Calculated properties

At the DFT (PBEsol) level, the (100) tetragonal rubidium calcium chloride RbCaCl3 surface (space group P4/mbm, No. 127) (11.0 Å thick film) shows an ionization potential of 7.08 eV. At the DFT (PBEsol) level, the (110) cubic W-Cr-Fe-Al compound WCrFeAl surface (space group F-43m, No. 216) (8.3 Å thick film) shows a work function of 4.83 eV. At the DFT-LDA level, the (100) orthorhombic Rh-In compound Rh3In surface (space group Pmmn, No. 59) (6.8 Å thick film) shows a density of states within about 0.2 eV of the Fermi level of 1.366 states/eV per atom. According to r2SCAN meta-GGA, orthorhombic CaAg2GeF8 (space group Cmmm, No. 65) has a mean electron mass of 0.57 electron masses. According to HSE06 hybrid DFT, the (001) monoclinic palladium indium antimonide Pd2InSb surface (space group P2_1/c, No. 14) (6.1 Å thick film) has a work function of 4.30 eV. According to HSE06 hybrid DFT, SrGaTaO5 (space group C2/c) has a calculated band gap of 5.27 eV. At the r2SCAN meta-GGA level, a neutral magnesium self-interstitial in trigonal Mg2Zr4CN (space group P-3m1, No. 164) (32-atom supercell) shows a density of states within about 0.4 eV of the Fermi level of 0.557 states/eV per atom. At the PBEsol+SOC level, the (101) tetragonal CeRuAsO surface (space group P4/nmm, No. 129) (3.6 Å thick film) shows a work function of 4.10 eV. At the PET-OMat-S (machine-learned potential) level, orthorhombic Mg-Sc-Cu-Ni compound MgSc5Cu3Ni3 (space group Imm2, No. 44) shows a transverse speed of sound in a polycrystal of 2.730 km/s and an elastic Debye temperature of 359.3 K. According to HSE12, the (100) monoclinic hafnium titanium sulfide HfTiS4 surface (space group P2_1, No. 4) (17.4 Å thick film) has a calculated smallest direct gap of 1.559 eV. According to r2SCAN meta-GGA, a neutral silicon vacancy (site 3 of 4) in monoclinic palladium nickel silicide Pd3NiSi4 (space group Pm, No. 6) (32-atom supercell) has a mean outward shift of the defect site's first shell of neighbours of -0.006 Å and a largest shift of a host atom of 0.134 Å. According to mBEEF, B substituting for C in V4ZnGeC2 (space group P-6m2) (1 in 8) has a density of states within about 0.4 eV of the Fermi level of 0.656 states/eV per atom.